{"formula": "Sr2SnTiO6", "sg": "Pmm2", "xc": "DFT (r2SCAN)", "remark": "doubtful", "electron effective mass m* [mₑ]": 1.08}
{"formula": "Ag3AuI4", "sg": "P3m1", "xc": "PBE+D3(BJ)", "electron effective mass m* [mₑ]": 0.19}
{"formula": "Mg2SnSiO6", "sg": "R3", "xc": "DFT (r2SCAN)", "electron effective mass m* [mₑ]": 0.40}
{"formula": "SnBr2", "sg": "Pnma", "case": "(001) in-plane biaxial strain of -1.2%", "xc": "vdW-DF-C09", "electron effective mass m* [mₑ]": 0.83}
{"formula": "Ga4Se3S", "sg": "P3m1", "case": "(0001) in-plane biaxial strain of -4.5%", "xc": "r2SCAN+rVV10", "remark": "doubtful", "electron effective mass m* [mₑ]": 0.53}
{"formula": "Li2NbSbO6", "sg": "R3", "xc": "DFT (PBE)", "remark": "doubtful", "electron effective mass m* [mₑ]": 0.84}
{"formula": "ZrPtS4", "sg": "P-3m1", "xc": "DFT-LDA", "remark": "doubtful: the gap is so narrow that the bands may be inverted", "electron effective mass m* [mₑ]": 0.52}
{"formula": "Sc2InGaO6", "sg": "R3", "case": "+1% biaxial strain in the (0001) plane", "xc": "DFT (PBE)", "electron effective mass m* [mₑ]": 0.43}
{"formula": "GeSi2C3", "sg": "P6_3mc", "case": "(11-20) in-plane biaxial strain of -2.4%", "xc": "GLLB-SC", "electron effective mass m* [mₑ]": 0.43}
{"formula": "Mg2H2GeO5", "sg": "Imm2", "case": "shear strain of +4.5% between the [010] and [001] directions", "xc": "DFT (PBEsol)", "remark": "doubtful: the cell may not be fully relaxed", "electron effective mass m* [mₑ]": 0.44}
{"formula": "MgZn3O4", "sg": "Cm", "case": "+0.5% uniaxial deformation along [001]", "xc": "DFT (PBE)", "electron effective mass m* [mₑ]": 0.21}
{"formula": "YAlO3", "sg": "Imma", "case": "+1% biaxial strain in the (001) plane", "xc": "DFT (PBEsol)", "electron effective mass m* [mₑ]": 0.80}
{"formula": "Mg2STe", "sg": "P4/mmm", "case": "4 GPa", "xc": "DFT (PBEsol)", "electron effective mass m* [mₑ]": 0.26}
{"formula": "InAlO3", "sg": "Cm", "xc": "DFT (PBEsol)", "electron effective mass m* [mₑ]": 0.26}
{"formula": "CdZn3Se2Te2", "sg": "Pm", "xc": "DFT (PBEsol)", "electron effective mass m* [mₑ]": 0.07}
{"formula": "CrNbO4", "sg": "Cmcm", "case": "same cell size and shape as CrVO4", "xc": "DFT (PBE)", "electron effective mass m* [mₑ]": 0.81}